Calculated properties

r²SCAN gives the (110) face of pyrochlore In$_2$Ge$_2$O$_7$ an E$_{vac}$ − E$_{VBM}$ of 6.80 eV.